Q: What does DFT-r2SCAN give for Zn substituting for Cu at the (211) twin boundary in θ-CuAl2 (substituting for Cu 3.1 Å from the boundary plane, one solute atom per 0.74 nm²) (remark: not checked against measurements)?
A: The E_seg relative to a substitutional site in bulk CuAl2 (negative if bound) is 0.18 eV.

Q: What does DFT-r2SCAN give for Cl substitution for Al at the Al-terminated θ-CuAl2(001) ∥ N-terminated WC-type TaN(0001) CSL interface (most compressed Al site substituted (one solute per 1.08 nm²), 3:15 commensurate cells, misorientation 15°, TaN strains 0.1% and -3.7%) (remark: not checked against measurements; an idealized interface, with no sites tried inside the TaN; may depend strongly on the coverage; the solute relaxes over 1 Å off that site)?
A: The E_seg relative to a substitutional site in bulk CuAl2 (negative if bound) is 0.48 eV.